First-principles data

## lone Sb adatom at a square-microfaceted A step on Pt(111)
PBEsol results
remark: the same calculation in r2SCAN+rVV10 missed its lab check on barriers
hopping barrier on the upper terrace: 0.272 eV
hopping barrier along the step's foot: 0.672 eV
barrier for descending the step by a hop, from its upper edge: 0.614 eV
Ehrlich-Schwoebel barrier by a hop (descent saddle less terrace saddle): 0.190 eV
barrier for descending the step by exchange, from its upper edge: 0.597 eV
Ehrlich-Schwoebel barrier by exchange (descent saddle less terrace saddle): 0.173 eV

## a single Zr adatom at a close-packed step of Ir(100)
PBEsol results
remark: the same calculation in r2SCAN+rVV10 missed its lab check on barriers
hopping barrier on the upper terrace: 1.028 eV
hopping barrier along the step's foot: 0.678 eV
barrier for descending the step by a hop, from its upper edge: 1.791 eV
Ehrlich-Schwoebel barrier by a hop (descent saddle less terrace saddle): 0.923 eV
barrier for descending the step by exchange, from its upper edge: 1.606 eV
Ehrlich-Schwoebel barrier by exchange (descent saddle less terrace saddle): 0.738 eV

## lone Sn adatom at a square-microfaceted A step on Hf(0001)
RPBE results
remark: the same calculation in r2SCAN+rVV10 missed its lab check on barriers; the slab's magnetism may be an artefact
hopping barrier on the upper terrace: 0.159 eV
hopping barrier along the step's foot: 0.321 eV
barrier for descending the step by a hop, from its upper edge: 0.944 eV
Ehrlich-Schwoebel barrier by a hop (descent saddle less terrace saddle): 0.831 eV
barrier for descending the step by exchange, from its upper edge: 0.421 eV
Ehrlich-Schwoebel barrier by exchange (descent saddle less terrace saddle): 0.308 eV

## Ni monomer at a close-packed step on Ta(110)
RPBE results
remark: the same calculation in r2SCAN+rVV10 missed its lab check on barriers
hopping barrier on the upper terrace: 0.478 eV
hopping barrier along the step's foot: 0.457 eV
barrier for descending the step by a hop, from its upper edge: 1.031 eV
Ehrlich-Schwoebel barrier by a hop (descent saddle less terrace saddle): 0.641 eV
barrier for descending the step by exchange, from its upper edge: 0.904 eV
Ehrlich-Schwoebel barrier by exchange (descent saddle less terrace saddle): 0.514 eV

## Fe monomer at a close-packed step on Cu(100)
PBEsol results
remark: the same calculation in r2SCAN+rVV10 missed its lab check on barriers
hopping barrier on the upper terrace: 0.691 eV
hopping barrier along the step's foot: 0.401 eV
barrier for descending the step by a hop, from its upper edge: 1.109 eV
Ehrlich-Schwoebel barrier by a hop (descent saddle less terrace saddle): 0.525 eV
barrier for descending the step by exchange, from its upper edge: 0.469 eV
Ehrlich-Schwoebel barrier by exchange (descent saddle less terrace saddle): -0.115 eV

## In monomer at a close-packed step on Al(100)
r²SCAN+rVV10 results
remark: this method missed its lab check on barriers
hopping barrier on the upper terrace: 0.305 eV
hopping barrier along the step's foot: 0.159 eV
barrier for descending the step by a hop, from its upper edge: 0.566 eV
Ehrlich-Schwoebel barrier by a hop (descent saddle less terrace saddle): 0.225 eV
barrier for descending the step by exchange, from its upper edge: 0.775 eV
Ehrlich-Schwoebel barrier by exchange (descent saddle less terrace saddle): 0.433 eV

## Al monomer at a close-packed step on Ag(100)
RPBE results
remark: the same calculation in r2SCAN+rVV10 missed its lab check on barriers
hopping barrier on the upper terrace: 0.564 eV
hopping barrier along the step's foot: 0.385 eV
barrier for descending the step by a hop, from its upper edge: 0.703 eV
Ehrlich-Schwoebel barrier by a hop (descent saddle less terrace saddle): 0.206 eV
barrier for descending the step by exchange, from its upper edge: 0.143 eV
Ehrlich-Schwoebel barrier by exchange (descent saddle less terrace saddle): -0.354 eV

## lone Mg adatom at a square-microfaceted A step on Ti(0001)
r²SCAN+rVV10 results
remark: this method missed its lab check on barriers
hopping barrier on the upper terrace: 0.263 eV
hopping barrier along the step's foot: 0.173 eV
barrier for descending the step by a hop, from its upper edge: 0.937 eV
Ehrlich-Schwoebel barrier by a hop (descent saddle less terrace saddle): 0.674 eV
barrier for descending the step by exchange, from its upper edge: 0.945 eV
Ehrlich-Schwoebel barrier by exchange (descent saddle less terrace saddle): 0.682 eV

## one Ti adatom at the triangular-microfaceted B step of the Pd(111) surface
PBEsol results
remark: the same calculation in r2SCAN+rVV10 missed its lab check on barriers; the adatom is metastable, as it's lower once it enters or rearranges the surface; the program warned about an electronic state
hopping barrier on the upper terrace: 0.138 eV
hopping barrier along the step's foot: 0.241 eV
barrier for descending the step by a hop, from its upper edge: 1.159 eV
Ehrlich-Schwoebel barrier by a hop (descent saddle less terrace saddle): 1.021 eV
barrier for descending the step by exchange, from its upper edge: 0.142 eV
Ehrlich-Schwoebel barrier by exchange (descent saddle less terrace saddle): 0.003 eV